{"formula": "ScTh2PSe4", "sg": "C2/c", "xc": "r2SCAN+rVV10", "formation energy [eV/atom]": -1.88}
{"formula": "LiSi2N3", "sg": "Cmc21", "xc": "r2SCAN", "density [g/cm³]": 3.00, "cohesive energy [eV/atom]": 5.54}